Calculated properties

Crystal  Space group  Case  Method  Remark  Result
orthorhombic Ta5Al3  Fmmm  Sc_Ta (14-fold site), 1 out of 20  r²SCAN+rVV10+SOC  -  electronic DOS in a window of about ±0.4 eV centered on the Fermi energy 0.486 states/eV per atom
Ti3NbCo8  Cm  -  HISS  -  electronic DOS in a window of about ±0.4 eV centered on the Fermi energy 0.796 states/eV per atom
hexagonal PuIr3B2  P6/mmm  Pd_Ir, 1 out of 18  HSE  doubtful: the cells may be in different spin or electronic states, so their differences needn't come from the stated change  electronic DOS in a window of about ±0.4 eV centered on the Fermi energy 0.217 states/eV per atom; spin polarization ratio near the Fermi energy 13.69 %; total spin magnetic moment of the cell 30.95 μB; max. atomic spin moment m_s 4.853 μB
monoclinic Nb13PtB14  C2  -  GGA-PBEsol  -  electronic DOS in a window of about ±0.4 eV centered on the Fermi energy 0.315 states/eV per atom
tetragonal YHfGe  P4/nmm  V_Y×, periodic cell with 24 atoms  HSE12s  -  electronic DOS in a window of about ±0.4 eV centered on the Fermi energy 0.635 states/eV per atom
tetragonal Sc2Rh5CuB2  P4/mbm  Fe_Cu, 1 out of 4  r²SCAN  -  electronic DOS in a window of about ±0.4 eV centered on the Fermi energy 0.433 states/eV per atom; spin polarization ratio near the Fermi energy 0.12 %; total spin magnetic moment of the cell 4.559 μB; max. atomic spin moment m_s 3.421 μB
cubic HfTiAl4  F-43m  V_Ti×, periodic cell with 48 atoms  OFR2  -  electronic DOS in a window of about ±0.4 eV centered on the Fermi energy 0.410 states/eV per atom
tetragonal BaRuIrAs2  I-4m2  -  GGA-PBEsol  -  electronic DOS in a window of about ±0.4 eV centered on the Fermi energy 0.451 states/eV per atom
tetragonal FePt3  P4/mmm  W_Pt (site 2 of 2), 1 out of 24  v2-sregTM  -  electronic DOS in a window of about ±0.4 eV centered on the Fermi energy 0.786 states/eV per atom; spin polarization ratio near the Fermi energy 2.44 %; total spin magnetic moment of the cell 1.637 μB; max. atomic spin moment m_s 3.300 μB
trigonal Hf4Pd4Te15Cl  P3m1  -  MS-PBEl  -  electronic DOS in a window of about ±0.4 eV centered on the Fermi energy 0.375 states/eV per atom
monoclinic LaY2Ni4Zn2  C2/m  Sc_Y, 1 out of 8  HSE  -  electronic DOS in a window of about ±0.4 eV centered on the Fermi energy 0.488 states/eV per atom
orthorhombic Ba2Rh3PdSb4  C222  -  r²SCAN  -  electronic DOS in a window of about ±0.4 eV centered on the Fermi energy 0.599 states/eV per atom
tetragonal BaSrRu2O6  I-42m  -  r²SCAN-L  -  electronic DOS in a window of about ±0.4 eV centered on the Fermi energy 0.373 states/eV per atom; spin polarization ratio near the Fermi energy -47.10 %; max. atomic spin moment m_s 1.367 μB
infinite-layer SrCuO2  P4/mmm  F substituting for O, 1 in 16  r²SCAN  -  electronic DOS in a window of about ±0.4 eV centered on the Fermi energy 0.166 states/eV per atom
orthorhombic GeSi8C3  Pmm2  Si_C× (next to 1 C), periodic cell with 24 atoms  HSE  -  electronic DOS in a window of about ±0.4 eV centered on the Fermi energy 0.044 states/eV per atom
TiFeO4  I-4m2  Co substituting for Fe, 1 in 5  GGA-PBEsol  -  electronic DOS in a window of about ±0.4 eV centered on the Fermi energy 0.450 states/eV per atom; spin polarization ratio near the Fermi energy -52.49 %; total spin magnetic moment of the cell 11.69 μB; max. atomic spin moment m_s 2.243 μB
orthorhombic LaPd4Al  Cmmm  -  BEEF-vdW  -  electronic DOS in a window of about ±0.4 eV centered on the Fermi energy 0.367 states/eV per atom
orthorhombic Nb4V3C2N5  Imm2  Ta_Nb (site 3 of 4), 12.5% Ta substitution  GGA-PBEsol  -  electronic DOS in a window of about ±0.4 eV centered on the Fermi energy 0.591 states/eV per atom; spin polarization ratio near the Fermi energy 7.47 %; total spin magnetic moment of the cell 1.605 μB; max. atomic spin moment m_s 0.797 μB
triclinic NbWS4  P1  -  r²SCAN  -  electronic DOS in a window of about ±0.4 eV centered on the Fermi energy 0.425 states/eV per atom
TaFeIr6  Pmma  -  GGA-PBEsol  not the ground state  electronic DOS in a window of about ±0.4 eV centered on the Fermi energy 0.787 states/eV per atom; spin polarization ratio near the Fermi energy 9.92 %; max. atomic spin moment m_s 2.801 μB
orthorhombic Cu2VSe2S2  Cmm2  -  MS0  -  electronic DOS in a window of about ±0.4 eV centered on the Fermi energy 0.643 states/eV per atom
trigonal HfTa5N6  P-3m1  Zr_Hf, 1 out of 4  r²SCAN+SOC  -  electronic DOS in a window of about ±0.4 eV centered on the Fermi energy 0.291 states/eV per atom
hexagonal Ti5Si3  -  Hf_Ti (8-fold site), 1 out of 30  GGA-PBEsol  -  electronic DOS in a window of about ±0.4 eV centered on the Fermi energy 0.700 states/eV per atom
Hf3Ge2  P4/mbm  -  r²SCAN+SOC  -  electronic DOS in a window of about ±0.4 eV centered on the Fermi energy 0.607 states/eV per atom
RhCo6Pt  P4/mmm  Pd substituting for Pt, 1 in 4  BEEF-vdW  -  electronic DOS in a window of about ±0.4 eV centered on the Fermi energy 1.194 states/eV per atom; spin polarization ratio near the Fermi energy -56.18 %; total spin magnetic moment of the cell 46.02 μB; max. atomic spin moment m_s 1.767 μB
trigonal Zr8Al2C3N3  P-3m1  C_N× (site 1 of 2), periodic cell with 48 atoms  r²SCAN+rVV10+SOC  -  electronic DOS in a window of about ±0.4 eV centered on the Fermi energy 0.259 states/eV per atom
tetragonal CaNiGe  P4/nmm  In_Ge, 1 out of 8  r²SCAN  -  electronic DOS in a window of about ±0.4 eV centered on the Fermi energy 0.652 states/eV per atom
orthorhombic SrCa2ZnN  Pmmm  O_N, 1 out of 6  HSEsol  -  electronic DOS in a window of about ±0.4 eV centered on the Fermi energy 0.513 states/eV per atom
In2AlN2As  Imm2  -  HSE  -  electronic DOS in a window of about ±0.4 eV centered on the Fermi energy 0.029 states/eV per atom
D019 Ti3Sn  P63/mmc  Ga substituting for Sn, 1 in 6  r²SCAN+D3(BJ)-ATM  -  electronic DOS in a window of about ±0.4 eV centered on the Fermi energy 1.036 states/eV per atom
ZrTiTa2Si8  Amm2  -  AM05  -  electronic DOS in a window of about ±0.4 eV centered on the Fermi energy 0.418 states/eV per atom
hexagonal Fe2Co3  P-6m2  Ru_Fe (site 1 of 2), 6.25% Ru substitution  r²SCAN  -  electronic DOS in a window of about ±0.4 eV centered on the Fermi energy 0.988 states/eV per atom; spin polarization ratio near the Fermi energy -63.22 %; total spin magnetic moment of the cell 80.36 μB; max. atomic spin moment m_s 2.694 μB